DFT results

Q: What does harmonic transition-state theory on r2SCAN+rVV10//rev-vdW-DF2 give for the reaction cyclo[CH2CH2CHCHCH2CHCHCH]* + O* → cyclo[CH2CHCHCH2CHCHCHCH]* + OH* on Cu(111) (remark: the same calculation in rev-vdW-DF2 missed its lab check on barriers)?
A: The common logarithm of the rate constant of the forward reaction in s⁻¹ per site, at 200 °C and unit coverages is 7.7, the common logarithm of the rate constant of the forward reaction in s⁻¹ per site, at 300 °C and unit coverages is 8.6, the common logarithm of the rate constant of the forward reaction in s⁻¹ per site, at 400 °C and unit coverages is 9.3 and the log10 of the site-normalized backward rate constant in s⁻¹ at unit coverages, 300 °C is 4.4.

Task: estimate the DFT (r2SCAN) result for O at the Rh(111)/TaN(0001) coincidence interface with N-terminated WC-type TaN (one solute atom per 1.00 nm², matched at 16:13 surface cells, rotated by 13.9°, TaN strained by 1.5% and 1.5%) (remark: this method missed its lab check; an idealized interface, with no sites tried inside the TaN; the fracture surfaces are metastable; the host has moments that may be an artifact).
Answer: solute-induced change in the work of separation per solute atom in the Rice-Wang model, solute on the TaN side after fracture (negative = embrittling) -3.34 eV and change in interfacial work of separation ΔW_sep per area, solute on the TaN side after fracture -0.53 J m-2

Q: What does r2SCAN+rVV10 give for wurtzite Al0.75Sc0.25N alloyed with La at 16.7% of the cation sites ((0001) film at 0% biaxial strain, one quasi-random Al28Sc12La8N48 cell)?
A: The mean basal-plane Born effective charge of Al (⊥ c) is 2.66 e, the mean Z*33 of Al (3 ∥ c) is 2.74 e, the mean basal-plane Born effective charge of La (⊥ c) is 3.88 e, the mean Z*33 of La (3 ∥ c) is 3.88 e, the mean basal-plane Born effective charge of Sc (⊥ c) is 3.10 e and the mean Z*33 of Sc (3 ∥ c) is 3.33 e.

Task: estimate the DFT-LDA result for strontium- and silicon-codoped wurtzite AlN, with 12.5% and 12.5% of cation sites occupied, respectively (stress-free, one quasi-random Al36Sr6Si6N48 cell, single domain) (remark: the same calculation in r2SCAN+rVV10 missed its lab check).
Answer: d33 5.5 pm/V, d31 -2.4 pm/V, d15 -4.8 pm/V and d33,f of a substrate-clamped film along the c axis 3.87 pm/V

Q: What does ωB97M-V//ωB97X-D3(BJ) give for the gas-phase dissociation SiCl2(NMe2)2⁺ → SiCl(NMe2)2 + Cl⁺ (remark: not checked against measurements)?
A: The reaction energy for dissociation at 0 K is 9.93 eV.

Task: estimate the r2SCAN+rVV10 result for wurtzite AlN alloyed with Ga at 50% of the cation sites (stress-free, one quasi-random Al24Ga24N48 cell).
Answer: mass density 4.777 g cm⁻³, effective IR-active phonon frequency for E ⊥ c 615 cm^-1 and effective polar phonon frequency (∥ c) 580 cm^-1

Task: estimate the ωB97M-V//ωB97X-D3(BJ) result for the gas-phase dissociative electron attachment e⁻ + Zn(OtBu)2 → Zn(OtBu)⁻ + OtBu (remark: not checked against measurements).
Answer: Eth (thermochemical, 0 K) 1.99 eV

Task: estimate the r2SCAN+rVV10 result for 1T-PtSe2 (monolayer, free-standing), defect: H adatom (remark: not checked against measurements).
Answer: binding energy of the free neutral atom to the sheet (positive if bound) 1.41 eV